Calculated properties

crystal, symmetry, system, method, remark, result
amorphous Ta2O5 with 4.7×10¹⁴ OH/cm², -, "H2 adsorbed on a full inhibitor layer of aniline (bound by aniline + OH* → C6H6N* + H2O; 3.9 per nm²), cell footprint 1.27 nm², gas pressure set to 10 Pa", transition-state theory on ωB97M-V//r2SCAN+rVV10, r2SCAN+rVV10 missed its lab check on layers' densities and losses; one patch of a glass that a learned potential made; the slab has a lower form, "log10 of the equilibrium fractional coverage of the molecular (non-dissociated) precursor state at 250 °C, ignoring its reactions -8.4"
"rearranged form of bare monoclinic HfO2(001), after replacing 11.4 O per nm² by S", -, 1.05 nm^2 surface supercell, r2SCAN+rVV10, "a rebuilt layer, which a real surface needn't reach", back-bond scission count per cell 6
amorphous SiO2 with an orthorhombic HfO2(100) overlayer, -, Si atom (bonded to 5 O at 1.66 to 1.82 Å; bonded to the added O; 3.4 Å into the amorphous SiO2 from the interface) at interstitial O (charge -2; 4.1 Å into the amorphous SiO2 from the interface) in a stack, HSE06 ΔSCF, atoms' shifts narrowly missed their lab check; one small model of the interface; atoms move off their sites; the frozen core made Si's shifts 12% too large in test molecules; not converged with the cell's size, Si 2p binding energy shift relative to the average inside the defect-free amorphous SiO2 -1.59 eV
ferroelectric LiTaO3, R3c, interstitial Ti, DFT-r2SCAN, -, "net atomic charge of Ti from Bader analysis, defect charge state +2 1.87 e"
Mo3Al, Pm-3n, Mo on Al's site, LAK + defect scattering theory, not checked against measurements, Δρ_0/c in the dilute limit 38.5 μΩ cm per at.%
cobalt monoaluminide, "Pm-3m, No. 221", "freestanding 0.8 nm (110) film, slab of 4 atomic layers, ordered F adlayer (8.9 atoms/nm²) on the top surface, 300 K, transport along [1-10]", RPBE on rescaled PBEsol geometries, not checked against measurements, ballistic conductance per unit width at E − E_F = -0.2 eV 5.59 G₀/nm; ballistic conductance per unit width at E − E_F = -0.1 eV 5.11 G₀/nm; ballistic conductance per unit width at E − E_F = +0.1 eV 3.53 G₀/nm; ballistic conductance per unit width at E − E_F = +0.2 eV 2.96 G₀/nm
gaseous [FeBr2]2, -, -, ωB97M-V//PBE0-D3(BJ), spin-contaminated; a ground state's spin is unsure, energy of the nonet relative to the singlet 7.8 kJ/mol
cobalt disilicide, "Fm-3m, No. 225", "freestanding 0.51 nm (111) film, 5-layer slab, Si-terminated on both sides, outermost Si–Si interlayer spacing 1.53 Å before relaxation", DFT-r2SCAN, this method missed its lab check on elements' work functions, WF 5.71 eV
SiI4 adsorbed on bare anatase TiO2(101), -, "coverage 0.86 per nm², reacted: split into SiI3 (on O and Ti) and I (on Ti), 1 I-Si bond opened", RPBE-D3//r2SCAN+rVV10, not checked against measurements; other products may be lower, reactive adsorption energy from the gas (negative if exothermic) -1.53 eV
gas-phase reaction In(hmds)3 → In(hmds)2 + hmds, -, hmds: bis(trimethylsilyl)amido, r2SCAN-D4//PBE0-D3(BJ), not checked against measurements, bond dissociation energy at 298 K (as an enthalpy) 314.0 kJ mol⁻¹
cobalt metal, "P63/mmc, No. 194", "uniaxial tension along [2-1-10] superimposed on a constant hydrostatic pressure of 8 GPa, other stress components relaxed, stress and strain relative to the hydrostatic state", DFT-PBEsol, -, transverse strain ε_[0001] under an applied tensile strain of 1% -0.2 %; transverse strain ε_[0001] under an applied tensile strain of 2.5% -0.4 %; transverse strain ε_[0001] under an applied tensile strain of 5% -0.9 %; transverse strain ε_[0001] under an applied tensile strain of 6.2% -1.1 %; transverse strain ε_[0001] under an applied tensile strain of 7.5% -1.4 %; transverse strain ε_[0001] under an applied tensile strain of 8.4% -1.6 %
Zn on B's site beside a vacancy of N in free-standing monolayer h-BN, -, -, DFT-HSE06, "a lower bound, as the guest's own compounds aren't counted; not checked against measurements", "formation energy of the neutral defect (B-rich, Zn from hcp Zn) 5.59 eV; formation energy of the neutral defect (N-rich, Zn from hcp Zn) 5.59 eV"
Zr6CuBi2, "P-62m, No. 189", cell and coordinates from the r²SCAN meta-GGA, PBEsol + Boltzmann transport with a constant mean free path, not checked against measurements, "transverse ordinary magnetoresistance Δρ/ρ_0 (three-axis mean, B × mean free path = 100 T·nm) 0.87 %; transverse ordinary magnetoresistance Δρ/ρ_0 (three-axis mean, B × mean free path = 1000 T·nm) 30 %; orbital Δρ/ρ (B ∥ I, three-axis average, Bℓ = 100 T nm) 0.44 %; orbital Δρ/ρ (B ∥ I, three-axis average, Bℓ = 1000 T nm) 15 %"
AlHF(ads) → AlF(ads) + H(ads) on RhAl(110) with mixed Al/Rh termination, -, -, harmonic transition-state theory on r2SCAN+rVV10//rev-vdW-DF2, the same calculation in rev-vdW-DF2 missed its lab check on barriers; a bond is so stretched that an adsorbate may be little more than its pieces, base-10 logarithm of the forward reaction rate constant in s⁻¹ at 200 °C 13.0; base-10 logarithm of the forward reaction rate constant in s⁻¹ at 300 °C 13.0; base-10 logarithm of the forward reaction rate constant in s⁻¹ at 400 °C 13.0
2H-WSe2, P63/mmc, Re on W's site, DD-RSH-CAM, -, 300 K emission peak width (FWHM) for capture of a VBM hole by the 0 charge state 0.28 eV
amorphous InGaZnO4 of low density (4.75 g/cm³), -, "O atom (bonded to 2 In and 1 Ga; 3.31 Å from the defect) at interstitial H (charge -1; as a hydroxyl; nearest metals In at 2.6 Å, Zn at 2.7 Å, In at 2.7 Å, Ga at 3.0 Å and Ga at 3.1 Å)", HSE06 on r2SCAN geometries, "such values missed their lab check; a learned potential made the glass; metals trap two of the electrons, and in HSE06 such forms are almost never as stable as charge +1", ¹⁷O quadrupole coupling constant (C_Q) 5.62 MHz
MoS2 monolayer, -, "one impact of a neutral 5 eV H atom, incident along the normal, on a line that passes 1.44 Å from S at the top and 1.89 Å from S at the top, slab at 0 K, at the moment of the greatest force on the projectile", DFT-r2SCAN, "not checked against measurements; one trajectory, not a mean", E_pot relative to the resting slab plus the isolated projectile 0.43 eV
hydroxylated α-cristobalite SiO2(101) with 4.9 single silanols per nm², -, "etch step (*NH)(*O)2SiF + CH3F(g) → (*O)2SiF2···*NH(CH3) (CH3F adding across the Si-N back bond; NH in place of one of the site's O neighbours), 1.63 nm^2 surface supercell", ωB97M-V//r2SCAN+rVV10 with a CCSD(T) cluster correction, not checked against measurements, E_ads of the reactant prior to reaction (more negative = stronger binding) -0.32 eV; ΔE_rxn (separated reactants → product) -0.52 eV
nonpolar o-phase (Pbcn) ZrO2 (001) film with 6 layers of metal ions and vacuum on both sides, -, "hkl in the 5.0 × 5.6 × 5.2 Å cell setting, 2 H2O/28 Å² adsorbed on each face", r2SCAN+rVV10, not checked against measurements; the Pbcn crystal isn't quite a minimum; it may have no barrier to the lower form; only metastable, surface stress along the 5.03 Å cell edge (tensile positive) 0.14 N/m; surface stress component perpendicular to the 5.03 Å axis (positive in tension) 0.32 N/m; absolute value of the shear surface stress τ_xy with x parallel to the 5.03 Å lattice vector 0.00 N/m
the reaction TaNI* → TaN* + I* on N-terminated ε-TaN(10-11), -, -, r2SCAN+rVV10//rev-vdW-DF2, the same calculation in rev-vdW-DF2 missed its lab check, activation energy (E_a) relative to the adsorbed reactant state 0.25 eV
pair of neutral In and Sb atoms in vacuum, -, "lowest-lying state found, unrestricted orbitals", scalar-relativistic r2SCAN, -, number of spin-up minus spin-down electrons with the atoms 1.5 Å apart 0.00; number of spin-up minus spin-down electrons with the atoms 1.6 Å apart 0.00; number of spin-up minus spin-down electrons with the atoms 1.8 Å apart 0.00; number of spin-up minus spin-down electrons with the atoms 2 Å apart 0.00; number of spin-up minus spin-down electrons with the atoms 2.2 Å apart 2; number of spin-up minus spin-down electrons with the atoms 2.4 Å apart 2
β-Si3N4(0001) functionalized with NH2 at 6.0/nm² and NH at 6.0/nm², -, "band of the symmetric N-H stretch of hydrogen-bonded NH2 bonded to Si (one mode per cell) at the reacting site after the step N-H* + HfCp(NMe2)3 → N-Hf(C5H5)(NMe2)2* + HNMe2, supercell cross-section 1.5 nm²", r2SCAN+rVV10, not checked against measurements; the product may have lower forms, absolute IR intensity A per cell (E-field perpendicular to the surface) 32 km/mol
tetragonal (P42/nmc) HfO2 with Ti on 6.25% of the cation sites, -, "clamped to the polar phase's (111) plane at -2% biaxial strain, in its own lowest orientation, one quasi-random Hf30Ti2O64 cell", DFT-r2SCAN, "not checked against measurements; the tetragonal cell is distorted, and is tetragonal only on average", ε_∞ (mean) 4.69
pair of neutral Ne and Cl atoms in vacuum, -, "energies in the center-of-mass system, collision at zero impact parameter, lowest state found", scalar-relativistic r2SCAN, not checked against measurements, r_min(E = 1000 eV) 0.367 Å; r_min(E = 3000 eV) 0.2251 Å